Simulation summary

Measurements on unstrained Mo3InSe3 (P63/m) find a = 8.88, c = 4.49 Å. Mo3InSe3 (space group P63/m) (-1.5% uniaxial strain along [11-20]) was studied in PBE, where its c-axis length equals 4.517 Å, its density equals 6.633 g/cm3, its mean nearest-neighbor separation equals 2.734 Å, its shortest Se–X distance (X in the first shell) equals 2.618 Å, its maximum distance from Se to its first-shell neighbors equals 2.712 Å and its average transverse strain equals 0.431 %.

Within PBE+D3(BJ), AlGaSe2Te (space group R3m) (remark: doubtful) is found to have a c-axis length of 28.36 Å.

Ga5AlN6 (space group P3m1) (-3.6% biaxial strain parallel to (10-10)) was studied in PBE, where its c-axis length equals 15.07 Å, its density equals 5.778 g/cm3, its mean nearest-neighbor separation equals 1.917 Å, its shortest N–X distance (X in the first shell) equals 1.867 Å, its maximum distance from N to its first-shell neighbors equals 1.946 Å and its lattice strain Δd/d0 of the (10-10) planes equals 2.357 %.

Pb3SnRu2O9 (space group P4/mmm) (+1% biaxial strain parallel to (100)) was studied in PBEsol, where its c-axis length equals 12.08 Å, its density equals 9.391 g/cm3, its mean nearest-neighbor separation equals 2.139 Å, its shortest Sn–X distance (X in the first shell) equals 1.977 Å, its maximum distance from Sn to its first-shell neighbors equals 2.106 Å and its lattice strain Δd/d0 of the (100) planes equals -0.724 %.

Within PBE, Ca2ZrTiO6 (space group Pmm2) (remark: doubtful) is found to have a c-axis length of 4.532 Å.

Within PBE, Fe9Pt2Pd (space group P4/mmm) (+4.5% biaxial strain in the (100) plane) is found to have a c-axis length of 11.87 Å, a density of 10.58 g/cm3, a mean nearest-neighbor separation of 2.581 Å, a shortest Fe–X distance (X in the first shell) of 2.581 Å, a maximum distance from Fe to its first-shell neighbors of 2.774 Å and a lattice strain Δd/d0 of the (100) planes of -8.000 %.

In experiments on BaCuSb (BeZrSi type, P63/mmc) at ambient pressure, a = 4.614, c = 9.412 Å. Within r²SCAN, BaCuSb (space group P63/mmc) (at 1 GPa) (remark: doubtful) is found to have a c-axis length of 9.500 Å.

Experiment gives unstrained CuCl (γ, zincblende, F-43m) a density of 4.14 g/cm³. CuCl (space group I4_1/amd) (+2.4% strain applied along the [100] axis) was studied in PBEsol, where its c-axis length equals 8.702 Å, its density equals 4.029 g/cm3, its mean nearest-neighbor separation equals 2.124 Å, its shortest Cu–X distance (X in the first shell) equals 2.123 Å, its maximum distance from Cu to its first-shell neighbors equals 2.125 Å and its average transverse strain equals -0.713 %.